Simulation summary

Calculations on an O atom (of a hydroxyl; neighbours In at 2.08 Å (which has 6 O), In at 2.18 Å (5 O), Zn at 2.27 Å (5 O); H at 1.010 Å; 1.01 Å from the defect) at interstitial H (charge +1; as a hydroxyl; nearest metals Zn at 2.5 Å, Zn at 2.5 Å, In at 2.5 Å, Ga at 2.8 Å and Ga at 2.8 Å) in amorphous In-Ga-Zn oxide (In:Ga:Zn = 4:2:3) with LAK with a full core hole on r²SCAN geometries (remark: such values missed their lab check; a learned potential made the glass) yield a shift of the onset of the O K-edge absorption (relative to the same atom without the defect) of 1.27 eV and a shift of the centroid of the O K-edge absorption (relative to the same atom without the defect) of 1.22 eV.
With r²SCAN with half a core hole, we obtain for an O atom (neighbours Zn at 1.90 Å (which has 3 O), Zn at 1.96 Å (4 O), Zn at 1.97 Å (4 O), Zn at 2.00 Å (4 O); 2.68 Å from the defect) at an O vacancy (charge +2; the missing O was bonded to 1 In and 2 Zn; nearest metals In at 2.1 Å, Zn at 2.3 Å, Zn at 3.0 Å, Ga at 3.3 Å and Zn at 3.4 Å) in amorphous In-Ga-Zn oxide (In:Ga:Zn = 1:3:6) (remark: such values missed their lab check; a learned potential made the glass) a shift of the onset of the O K-edge absorption (relative to the same atom without the defect) of -0.40 eV and a shift of the centroid of the O K-edge absorption (relative to the same atom without the defect) of -0.23 eV.
With r²SCAN with half a core hole, we obtain for an O atom (neighbours Ga at 1.89 Å (which has 4 O), Zn at 2.02 Å (4 O), In at 2.24 Å (6 O), In at 2.42 Å (5 O); 2.7 Å from the defect) at an O vacancy (charge 0; the missing O was bonded to 4 In; nearest metals In at 1.7 Å, In at 1.9 Å, In at 2.1 Å, In at 2.6 Å and Zn at 3.2 Å) in amorphous In-Ga-Zn oxide (In:Ga:Zn = 5:1:3) (remark: such values missed their lab check; a learned potential made the glass; it may ionize in a larger cell) a shift of the onset of the O K-edge absorption (relative to the same atom without the defect) of -0.09 eV and a shift of the centroid of the O K-edge absorption (relative to the same atom without the defect) of -0.54 eV.
Calculations on an O atom (neighbours In at 2.04 Å (which has 5 O), In at 2.24 Å (5 O), In at 2.26 Å (6 O), In at 2.29 Å (7 O); 2.7 Å from the defect) at an O vacancy (charge 0; the missing O was bonded to 4 In; nearest metals In at 1.6 Å, In at 1.8 Å, In at 2.4 Å, In at 2.5 Å and In at 3.7 Å) in amorphous form of In₂O₃ with r²SCAN with half a core hole (remark: such values missed their lab check; a learned potential made the glass) yield a shift of the onset of the O K-edge absorption (relative to the same atom without the defect) of -0.22 eV and a shift of the centroid of the O K-edge absorption (relative to the same atom without the defect) of 0.08 eV.
With r²SCAN with half a core hole, we obtain for an O atom (neighbours Ga at 1.89 Å (which has 4 O), In at 2.11 Å (6 O), Zn at 2.14 Å (4 O), In at 2.25 Å (6 O); 3.95 Å from the defect) at an O vacancy (charge +2; the missing O was bonded to 2 In, 1 Ga and 1 Zn; nearest metals Zn at 2.2 Å, Ga at 2.4 Å, In at 2.4 Å, In at 2.6 Å and Zn at 3.5 Å) in amorphous phase of In-Ga-Zn-O with 2:1:1 cation stoichiometry (remark: such values missed their lab check; a learned potential made the glass) a shift of the onset of the O K-edge absorption (relative to the same atom without the defect) of 0.27 eV and a shift of the centroid of the O K-edge absorption (relative to the same atom without the defect) of 0.04 eV.
Calculations on an O atom (of a hydroxyl; neighbours Zn at 1.97 Å (which has 5 O), In at 2.31 Å (5 O), In at 2.34 Å (5 O); H at 0.998 Å; 1.0 Å from the defect) at interstitial H (charge +1; as a hydroxyl; nearest metals Zn at 2.3 Å, Zn at 2.3 Å, In at 2.6 Å, In at 2.9 Å and In at 3.0 Å) in amorphous phase of In-Ga-Zn-O with 3:1:2 cation stoichiometry with LAK with a full core hole on r²SCAN geometries (remark: such values missed their lab check; a learned potential made the glass) yield a shift of the onset of the O K-edge absorption (relative to the same atom without the defect) of 1.79 eV and a shift of the centroid of the O K-edge absorption (relative to the same atom without the defect) of 1.09 eV.
With LAK with a full core hole on r²SCAN geometries, we obtain for an O atom (neighbours Ga at 1.84 Å (which has 4 O), Ga at 1.92 Å (4 O), In at 2.24 Å (5 O), In at 2.46 Å (6 O); 3.13 Å from the defect) at an O vacancy (charge +2; the missing O was bonded to 1 In, 1 Ga and 1 Zn; nearest metals Zn at 1.7 Å, In at 2.1 Å, Ga at 2.9 Å, Zn at 3.2 Å and Zn at 3.5 Å) in amorphous InGaZnO4 (cooled at 270 K/ps) (remark: such values missed their lab check; a learned potential made the glass; includes a lasting rearrangement of the glass) a shift of the onset of the O K-edge absorption (relative to the same atom without the defect) of -0.11 eV and a shift of the centroid of the O K-edge absorption (relative to the same atom without the defect) of 0.14 eV.
Calculations on an O atom (neighbours In at 2.07 Å (which has 5 O), In at 2.10 Å (6 O), In at 2.13 Å (6 O); 2.88 Å from the defect) at an O vacancy (charge 0; the missing O was bonded to 3 In; nearest metals In at 1.9 Å, In at 2.0 Å, In at 2.3 Å, In at 3.5 Å and In at 3.8 Å) in amorphous phase of In-Ga-Zn-O with 10:1:1 cation stoichiometry with r²SCAN with half a core hole (remark: such values missed their lab check; a learned potential made the glass; it may ionize in a larger cell) yield a shift of the onset of the O K-edge absorption (relative to the same atom without the defect) of -0.80 eV and a shift of the centroid of the O K-edge absorption (relative to the same atom without the defect) of -0.05 eV.